DFT results

| Crystal | Space group | Theory | Result |
|---|---|---|---|
| ordered NaAgSe₀.₂₅S₀.₂₅Te₀.₅ | #107 | PET-MAD-S 1.6 (machine-learned potential) | polycrystalline shear modulus in the Voigt-Reuss-Hill approximation 15.28 GPa; Hill Young's modulus EH 40.14 GPa; max. Γ phonon freq. (computed cell) 195.9 cm⁻¹; ΔE_mix vs. P4mm Na₂Ag₂SeTe and P4mm Na₂Ag₂STe 0.179 meV per atom; νH 0.314; longitudinal sound velocity vl (polycrystalline) 3.260 km s⁻¹ |
| ordered Mg₀.₂₅Zn₀.₇₅O | #215 | PET-OMat-S (machine-learned potential) | polycrystalline shear modulus in the Voigt-Reuss-Hill approximation 42.79 GPa; Hill Young's modulus EH 115.1 GPa; ΔE_mix vs. F4̄3m ZnO and F4̄3m MgO -7.977 meV per atom |
| InAl₂N₃ | #36 | DFT-r2SCAN | polycrystalline shear modulus in the Voigt-Reuss-Hill approximation 94.91 GPa; Hill Young's modulus EH 242.8 GPa; νH 0.279; theoretical Vickers hardness (Hv, empirical model) 14.33 GPa; longitudinal sound velocity vl (polycrystalline) 7.976 km s⁻¹; speed of sound (shear waves, polycrystal) 4.413 km s⁻¹ |
| TiHf₂NbO₈ | #12 | DFT (LDA) | polycrystalline shear modulus in the Voigt-Reuss-Hill approximation 98.98 GPa; Hill Young's modulus EH 261.0 GPa; νH 0.319 |
| CoNiAl₂ | #4 | PET-OMat-S (machine-learned potential) | polycrystalline shear modulus in the Voigt-Reuss-Hill approximation 70.70 GPa; Hill Young's modulus EH 183.9 GPa; νH 0.300; longitudinal sound velocity vl (polycrystalline) 6.513 km s⁻¹; speed of sound (shear waves, polycrystal) 3.478 km s⁻¹; Debye temperature from elastic constants 502.6 K |
| Nb₂W₃C₂N₃ | #156 | PET-OMat-S (machine-learned potential) | polycrystalline shear modulus in the Voigt-Reuss-Hill approximation 197.7 GPa; Hill Young's modulus EH 496.2 GPa; C11 608.8 GPa; C12 196.4 GPa; C13 181.4 GPa; C33 702.8 GPa |
| Zn₂Cd₄Se₃Te₃ | #8 | DFT-PBEsol | polycrystalline shear modulus in the Voigt-Reuss-Hill approximation 17.05 GPa; Hill Young's modulus EH 45.79 GPa; max. Γ phonon freq. (computed cell) 208.5 cm⁻¹; ΔE_mix vs. P3m1 Cd₂SeTe and P3m1 Zn₂SeTe 1.543 meV per atom |
| In6AlAs4Sb3 | Imm2 | PET-OMat-S (machine-learned potential) | polycrystalline shear modulus in the Voigt-Reuss-Hill approximation 22.61 GPa; Hill Young's modulus EH 57.97 GPa |
| Cs₄Cd₃PbBr₁₂ | #229 | PET-OMat-S (machine-learned potential) | polycrystalline shear modulus in the Voigt-Reuss-Hill approximation 9.37 GPa; Hill Young's modulus EH 24.66 GPa; max. Γ phonon freq. (computed cell) 158.6 cm⁻¹; ΔE_mix vs. Pm3̄m CsPbBr₃ and Pm3̄m CsCdBr₃ -0.264 meV per atom; νH 0.316; longitudinal sound velocity vl (polycrystalline) 2.775 km s⁻¹ |
| ordered Mg₀.₅Zn₀.₅In₂O₄ | #216 | DFT-PBEsol | polycrystalline shear modulus in the Voigt-Reuss-Hill approximation 59.64 GPa; Hill Young's modulus EH 157.4 GPa; max. Γ phonon freq. (computed cell) 579.5 cm⁻¹; ΔE_mix vs. Fd3̄m MgIn₂O₄ and Fd3̄m ZnIn₂O₄ -1.112 meV per atom; νH 0.320; longitudinal sound velocity vl (polycrystalline) 5.988 km s⁻¹ |
| ordered In₀.₈Ga₀.₂As₀.₈Sb₀.₂ | #160 | PET-OMAD-S (machine-learned potential) | polycrystalline shear modulus in the Voigt-Reuss-Hill approximation 26.06 GPa; Hill Young's modulus EH 67.10 GPa; C11 93.26 GPa; C12 34.79 GPa; C13 29.21 GPa; C33 100.2 GPa |
| ordered Hf₀.₅Ti₀.₅SnS₄ | #12 | MACE-MPA-0 (machine-learned potential) | polycrystalline shear modulus in the Voigt-Reuss-Hill approximation 24.28 GPa; Hill Young's modulus EH 61.93 GPa; max. Γ phonon freq. (computed cell) 325.5 cm⁻¹; ΔE_mix vs. Imma TiSnS₄ and Imma HfSnS₄ 1.449 meV per atom; νH 0.275; longitudinal sound velocity vl (polycrystalline) 4.248 km s⁻¹ |